{"formula": "Li2MnFeO4", "sg": "P2", "case": "+1.5% uniaxial strain along [010], other dimensions held", "xc": "DFT (PBEsol)", "net moment [μB/atom]": 0.00}